First-principles data

PBEsol run on RhPd4InSe (space group P4/mmm) finished: cell volume per atom = 15.9 Å^3/atom
r2SCAN+rVV10 run on LiCu3Se2 (space group C2/m) finished: cell volume per atom = 16.6 Å^3/atom
PBEsol run on HfZr2Zn (space group P4/mmm) finished: cell volume per atom = 20.1 Å^3/atom
r2SCAN run on TlSe-type In0.5Ga0.5Te finished: cell volume per atom = 30.9 Å^3/atom